Simulation summary

Q: What does PBEsol on HSE06 geometries give for osmium incorporated on the aluminum sublattice in wurtzite AlN (charge 0, spin 1/2, about Cs symmetry, nucleus: Al with 4 N at 1.86 to 1.89 Å, 3.12 Å from the atom with the most spin, mean of 2 alike)?
A: The quadrupole coupling constant CQ(²⁷Al) is -2.17 MHz and the atomic spin population (Voronoi partitioning) is 0.014 electrons.

Task: estimate the r2SCAN on HSE06 geometries result for calcium incorporated on the aluminum sublattice adjacent to zirconium incorporated on the aluminum sublattice in α-Al2O3 [#167] (charge +1, spin 1/2, about C1 symmetry, nucleus: Al with 6 O at 1.85 to 1.98 Å, 1.87 Å from the atom with the most spin) (remark: the sign means little, as η is near 1).
Answer: quadrupole coupling constant CQ(²⁷Al) 1.29 MHz